Simulation summary

Calculations on La2Th5O13 (R3m) with DFT (r2SCAN) yield an electrons per atom (filled shells, La 5d) of 1.2, a band centre from the valence band top (filled shells, La 5d) of -2.07 eV, an electrons per atom (filled shells, La 4f) of 0.2, a band centre from the valence band top (filled shells, La 4f) of -1.17 eV, an electrons per atom (filled shells, Th 6d) of 1.3 and a band centre from the valence band top (filled shells, Th 6d) of -2.70 eV.